Computed values

## Li2HgS2 (I4/mmm, #139)
PBEsol results
average volume per atom: 26.3 Å³/atom

## La2NiN2 (I4/mmm, #139)
r2SCAN results
enthalpy of formation: -1.25 eV/atom

## 1T-VTe2 (P-3m1)
PBEsol results
highest magnetic moment on any atom: 0.79 μB
μ_0M: 0.00 T
absolute DOS spin polarization at E_F: 0.0 %
magnetic energy difference ΔE = E_other − E_FM (lowest-energy other order): -6 meV per magnetic atom

## NaIn2AlF6 (Fm-3m)
r2SCAN results
rigidity modulus: 11.6 GPa
Young's modulus of elasticity: 32 GPa

## ScTa4N5 (P6_3/mmc, #194)
r2SCAN results
enthalpy of formation: -1.54 eV/atom

## Na3BiCdO5 (P-1, #2)
r2SCAN results
first-step weight loss due to O2 release: 1.7 %

## TiPt (I4_1/amd, #141)
PBE results
volumetric mass density: 12.92 g/cm3
formation energy ΔE_cp relative to the most competing phases: 47 meV/atom
cohesive energy of the solid: 6.29 eV/atom
DOS at E_F: 0.72 per eV per atom

## La3W2N7 (Fmm2, #42)
r2SCAN results
magnetic moment per atom: 0.00 μ_B/atom